Simulation summary

With r²SCAN, we obtain for a (001)-oriented surface of triclinic Ti4Nb2Mo in No. 2 (12.1 Å film) a surface energy σ of 2.27 J/m².
Calculations on a (001)-oriented surface of orthorhombic La2Au4Ag3 in No. 69 (14.5 Å film) with GGA-PBEsol yield a surface energy σ of 0.98 J/m².
With LDA, we obtain for a (10-10)-oriented surface of rhombohedral NaClF2 in No. 166 (8.6 Å film) (remark: doubtful: it includes the strain energy of another functional's geometry) a surface energy σ of 0.40 J/m².
With LDA, we obtain for a (010)-oriented surface of orthorhombic La3Al3Si in No. 44 (4.4 Å film) (remark: doubtful: it includes the strain energy of another functional's geometry) a surface energy σ of 1.20 J/m².